Calculated properties

1. AlAs (aluminum arsenide), (110) facet, 18.2 Å thick film: PET-OMat-S (machine-learned potential) surface energy 0.71 J m-2